According to r²SCAN, Hf2N2Te in Immm has a B$_0$ of 124 GPa. At the r2SCAN+rVV10 level, Ta3 Ti2 in R$\bar{3}$m, #166 shows a B$_0$ of 146 GPa. According to r²SCAN, Li1 Ni8 O9 in R$\bar{3}$, #148 has a B$_0$ of 200 GPa. According to r²SCAN, B2 S3 Si1 in R$\bar{3}$m, #166 has a B$_0$ of 15 GPa. According to r²SCAN, Ac1 Pb3 in R$\bar{3}$m, #166 has a B$_0$ of 46 GPa. At the r2SCAN+D4 level, germanium monoarsenide (GeAs) in P$\bar{3}$m1, #164 shows a B$_0$ of 32 GPa. At the r²SCAN level, LiRu8N in P3m1 shows a B$_0$ of 234 GPa. At the r2SCAN+U level, Ba1 Fe1 O6 Sr1 W1 in C2, #5 shows a B$_0$ of 140 GPa. According to r²SCAN, Ba1 Bi1 Rb1 in P$\bar{6}$2m, #189 has a B$_0$ of 18 GPa. According to r2SCAN+rVV10, Cu2 Te4 Tl1 V1 in Cc, #9 has a B$_0$ of 24 GPa. According to r2SCAN+rVV10, K1 Sb1 Sn1 in R$\bar{3}$m, #166 has a B$_0$ of 26 GPa. According to LDA, Cr1 Mo1 U4 in P6/mmm, #191 has a B$_0$ of 213 GPa. At the r²SCAN level, Cl2 Fr4 Se1 in Cmmm, #65 shows a B$_0$ of 6 GPa. According to r2SCAN+rVV10, BiHgO2Cl in Pnma has a B$_0$ of 40 GPa. According to r2SCAN+rVV10, As1 P3 Sn4 in R$\bar{3}$, #148 has a B$_0$ of 22 GPa. At the r²SCAN level, Al2 O1 Ti3 in P4$_1$32, #213 shows a B$_0$ of 158 GPa.